First-principles data

HBr adsorbed on Cl-terminated Si(100)-(2×1) with one Cl per dimer atom, molecular adsorption, coverage 0.85 nm⁻² by r2SCAN+rVV10 (remark: not checked against measurements) -> adsorption energy (negative if bound) -0.17 eV
the Nb adatom on Nb/Si-terminated C40 NbSi2(11-20), ideal cut, lowest-energy termination by r2SCAN (remark: not checked against measurements; uses lower magnetic states in which it wasn't relaxed; this ideal face wouldn't be stable in equilibrium) -> effective formation energy (against the bulk, stoichiometric crystal at 300 °C) 1.25 eV
acetylacetone (enol) adsorbed on α-cristobalite SiO2(101) with 2.4 OSiMe3 and 2.4 OH per nm², molecular adsorption, coverage 0.61 nm⁻² by r2SCAN+rVV10 (remark: distant slab atoms move, so it may depend on the cell's size; one of several forms of this termination; at best metastable, as a reacted form is lower in r2SCAN+rVV10) -> deformation energy of the surface 0.22 eV, deformation energy of the adsorbate 0.02 eV, interaction energy of the deformed adsorbate and surface -1.00 eV, nonlocal dispersion term of the adsorption energy -0.40 eV
MoO2 adsorbed on Mo(111) by detailed balance with unit sticking on r2SCAN+rVV10//rev-vdW-DF2 (remark: the same calculation in rev-vdW-DF2 missed its lab check on binding energies) -> log10 of the desorption rate constant in s⁻¹ (200 °C) -62.8, log10 of the desorption rate constant in s⁻¹ (300 °C) -48.6, log10 of the desorption rate constant in s⁻¹ (400 °C) -38.7
4H-SiC, Ti at the C position, substitutional site 2b, coordination number 4 with Si ligands, mean bond length at the site 1.88 Å by r2SCAN -> Bader charge of the Ti atom (defect charge +3) 1.22 e, Bader charge of the Ti atom (defect charge +2) 1.18 e, Bader charge of the Ti atom (defect charge +1) 1.03 e, Bader charge of the Ti atom (defect charge -1) 0.92 e
a-HfO$_2$ with a surface OH coverage of 6.7 per nm², reaction [C4H9O3P]H* + Hf(NMe2)4 → [C4H9O3P]Hf(NMe2)3* + HNMe2 (Hf(NMe2)4 = tetrakis(dimethylamido)hafnium) at a full inhibitor layer of butylphosphonic acid (bound by BuPO3H2 + OH* → PC4H10O3* + H2O; 3.3 per nm²), less one molecule per cell,, supercell area 1.19 nm², p$_{gas}$ = 10 Pa by transition-state theory on HSE06-D3(BJ)//r2SCAN+rVV10 (remark: not checked against measurements; from a constrained structure, not a true saddle; one patch of a glass that a learned potential made; the top may be a constrained point on the way into the layer; the true top may be higher; with estimated vibrations) -> log10 of the rate constant of the reaction from the adsorbed state in s⁻¹ (250 °C) 3.0
Sr-substituted polar orthorhombic Hf$_{0.5}$Zr$_{0.5}$O$_2$ with Sr on 3.12% of cation sites and 1.56% of the O sites vacant to compensate it, (111) thin film under +1% biaxial strain, one quasirandom Zr$_{16}$Hf$_{15}$SrO$_{63}$ supercell by r2SCAN+rVV10 -> effective coordination number of O 3.3, mean bond length of O 2.142 Å
scission of the Si-N bond of Si(NH$_2$)$_2$F-NHSiH$_3$ (a Si3N4 model cluster) by NH$_2$O⁻ in aqueous solution, 3 extra explicit H2O, [etchant] = 1 M, associative alternative to the lowest pathway found by r2SCAN-D4/SMD//B3LYP-D4 (remark: this method missed its lab check; ωB97M-V's Si-N barriers are far below those from measured etch rates) -> Gibbs energy barrier at 25 °C (largest rise from the reactants or any minimum reached first) 73.3 kJ/mol
an O vacancy in a stack of monoclinic HfO2(010) between W(110) electrodes with 5.6 more O per nm², 1.9 Å from the electrode's outer plane at interface 2, at a site bonded to 2 Hf + 1 W, 9.4×10¹³ per cm² by PBEsol (remark: one site in one model; not checked against measurements) -> formation energy at the electrode's Fermi level (against O2 molecules) 4.53 eV, scavenging energy to move this site's O into the electrode (negative if favourable) (between the electrode's inner atoms) 4.44 eV, energy to move this site's O to the nearer interface (negative if favourable) 0.76 eV
reaction AlH3(N(CH3)3)* → AlH2(N(CH3)3)* + H* on Al-terminated RuAl(100) precovered with 2.5 acac per nm², 1.61 nm² cell, acac: acetylacetonate by r2SCAN+rVV10//rev-vdW-DF2 (remark: the same calculation in rev-vdW-DF2 missed its lab check on clean surfaces' barriers; the clean surface's cell may differ in width) -> energy of the transition state less that on the clean surface, both relative to the gas 0.16 eV
bare, unpassivated (100) TiN, N atom (in C9H24HfN3; bonded to 2 C and Hf, and to Ti of the surface; one of 2 alike) of the adsorbed product of the step Hf(NEtMe)4 → Hf(NEtMe)3* + NEtMe*, at a coverage of 0.86/nm² by PBEsol ΔSCF on r2SCAN+rVV10 geometries (remark: not checked against measurements; the product may have lower forms; the hole is probably overscreened in this small cell) -> core-level N 1s binding-energy shift (relative to N bonded to 2 C and Hf in gaseous Hf(NEtMe)4, after adding the adsorbate-free surface's work function) -0.65 eV
the reaction Al(C2H5)Br2* → AlBr2* + C2H5* on Al-terminated Al3Ti(110) by r2SCAN+rVV10//rev-vdW-DF2 (remark: the same calculation in rev-vdW-DF2 missed its lab check) -> activation barrier from the adsorbed reactant 0.33 eV, energy of the transition state relative to the gas-phase reactant -1.68 eV
B-Ta2O5 in C2/c, Ti on Ta's site by HSE06 (remark: this charge state isn't settled) -> distance from the Ti atom to its nearest neighbour, O (charge +1) 1.76 Å, displacement of the Ti atom from the lattice site (charge +1) 0.22 Å, distance from the Ti atom to its nearest neighbour, O (charge -1) 1.77 Å, displacement of the Ti atom from the lattice site (charge -1) 0.03 Å, distance from the Ti atom to its nearest neighbour, O (charge -2) 1.86 Å, displacement of the Ti atom from the lattice site (charge -2) 0.04 Å
SiH3F adsorbed on Ir(211) by rev-vdW-DF2 (remark: some starts fell apart, so it may be short-lived) -> zero-point energy change on adsorption 0.02 eV, net Bader charge on the adsorbate -0.02 e, work function change on adsorption (one adsorbate per 1.09 nm²) -0.32 eV, highest harmonic wavenumber of the adsorbate 2191 cm-1
beta-Si$_3$N$_4$, Ir at the Si position, spin magnetic moments of 0 and 1 μB in charge states -3 and -4, respectively by HSE06 (remark: an unsure charge correction) -> transition level above valence band (-3/-4) 4.48 eV, transition level below conduction band (-3/-4) 1.28 eV
amorphous indium-zinc oxide (2:1 In:Zn), O atom (bonded to 4 In at 2.12 to 2.27 Å), quenched structure 2, no defects by r2SCAN with semicore states (remark: such values missed their lab check; a learned potential made the glass) -> quadrupole coupling C_Q of ¹⁷O 1.61 MHz